DFT results

HSE predicts that substitutional point defect Co_B in an unsupported h-BN monolayer (remark: may be a broken-symmetry spin state; such sites, shapes and spins missed their lab check) has a spin magnetic moment per supercell, charge state +1 of 1 μ_B.